DFT results

1. corundum (Al₂O₃), nickel substituting for aluminum, net spin 2 μB at charge -1 and 1 μB at charge -2: HISS (remark: such values missed their lab check) vertical emission energy if radiative (electron capture at charge -1) 0.32 eV, vertical photoionization energy (electron release from charge -2) 3.43 eV, vertical emission energy if radiative (hole capture at charge -2) 6.01 eV, vertical photoionization energy (hole release from charge -1) 9.13 eV
2. β-Ga₂O₃, hafnium–vacancy defect pair (Hf_Ga–V_O), on the Ga site with 6 O neighbours at a mean 2.00 Å and the O site with 4 Ga neighbours at a mean 2.01 Å, net spin 1 μB at charge +2 and 0 μB at charge +1, in a metastable form at charge +2 and +1: r²SCAN (remark: one charge is never the lowest (negative U); the pair isn't bound at some charges; the host also self-traps holes; such energies were too low in their lab check) vertical emission energy if radiative (hole capture at charge +1) 0.32 eV, vertical photoionization energy (hole release from charge +2) 2.54 eV
3. HfZrO4 in Pc, interstitial N, net spin 1 μB at charge 0 and 0 μB at charge -1: r²SCAN (remark: the host also self-traps holes; such energies were too low in their lab check) vertical emission energy if radiative (hole capture at charge -1) 0.34 eV, vertical photoionization energy (hole release from charge 0) 3.45 eV
4. monoclinic HfO2 in P21/c, Ti on Hf's site next to interstitial N, net spin 0 μB at charge +1 and 1 μB at charge 0, in a metastable form at charge 0: r²SCAN (remark: one charge is never the lowest (negative U); such energies were too low in their lab check) vertical emission energy if radiative (electron capture at charge +1) 0.64 eV, vertical photoionization energy (electron release from charge 0) 2.33 eV
5. 4H-SiC, magnesium–fluorine defect pair (Mg_Si–Fᵢ), on the hexagonal site of Si, net spin 1 μB at charge -2 and 0 μB at charge -3: DD-r²SCAN (remark: one charge is never the lowest (negative U); the pair isn't bound at some charges; such values missed their lab check) vertical emission energy if radiative (electron capture at charge -2) 0.44 eV, vertical photoionization energy (electron release from charge -3) 1.82 eV, vertical emission energy if radiative (hole capture at charge -3) 1.68 eV, vertical photoionization energy (hole release from charge -2) 3.06 eV
6. Si, germanium–fluorine defect pair (Ge_Si–Fᵢ), net spin 1 μB at charge 0 and 0 μB at charge -1, in a metastable form at charge 0: HSE (remark: one charge is never the lowest (negative U); the pair isn't bound at some charges; such energies were too low in their lab check) vertical emission energy if radiative (electron capture at charge 0) 0.88 eV, vertical photoionization energy (hole release from charge 0) 0.26 eV
7. bixbyite In₂O₃, molybdenum–vacancy defect pair (Mo_In–V_In), on the In site with 6 O neighbours at a mean 2.18 Å and the In site with 6 O neighbours at a mean 2.19 Å, net spin 1 μB at charge +1 and 0 μB at charge 0: HISS (remark: one charge is never the lowest (negative U); such values missed their lab check) vertical emission energy if radiative (electron capture at charge +1) 0.65 eV, vertical photoionization energy (electron release from charge 0) 3.23 eV
8. wurtzite GaN in P63mc, O on N's site next to interstitial H, net spin 1 μB at charge +1 and 0 μB at charge 0, in a metastable form at charge +1: r²SCAN (remark: one charge is never the lowest (negative U); the pair isn't bound at some charges; such energies were too low in their lab check) vertical emission energy if radiative (electron capture at charge +1) 0.67 eV, vertical photoionization energy (hole release from charge +1) 1.70 eV
9. AlN, scandium–hydrogen defect pair (Sc_Al–Hᵢ), net spin 1 μB at charge 0 and 0 μB at charge -1: HSE (remark: one charge is never the lowest (negative U); such energies were too low in their lab check) vertical emission energy if radiative (electron capture at charge 0) 2.22 eV, vertical photoionization energy (electron release from charge -1) 4.56 eV, vertical emission energy if radiative (hole capture at charge -1) 1.03 eV, vertical photoionization energy (hole release from charge 0) 3.38 eV